Calculated properties

formula, space group, functional, remark, formation enthalpy [eV/atom]
zirconium diselenide (ZrSe2), P4_2/nmc, LDA, doubtful: it includes the strain energy of another functional's geometry, -1.13
Cs2Ga2O3S, R-3m, PW91, -, -1.57